First-principles data

When FePt3B2 in Fmm2 is calculated with r2SCAN, the energy of formation is -0.01 eV/atom.
When Ga5P3Sb2 in R3m is calculated with optB86b-vdW (remark: doubtful: it includes the strain energy of another functional's geometry), the energy of formation is -0.22 eV/atom.
We ran optB86b-vdW on Ti8Ni2AgPd in I4/mmm (remark: doubtful: it includes the strain energy of another functional's geometry) and found that its energy of formation is -0.28 eV/atom.
When LuTaS4 in P2/c is calculated with PBEsol, the energy of formation is -1.35 eV/atom.